crystal, space group, system, method, r²SCAN adhesion energy per unit area on cobalt (0001) [J/m2], ratio of work of adhesion to work of cohesion for the interface with Co(0001) (DFT-r2SCAN), interface energy γ_int with the (0001) face of cobalt from r²SCAN [J/m2]
AlB2-type TiB2, P6/mmm, partner: Co(0001), r2SCAN, 3.87, 0.88, 1.56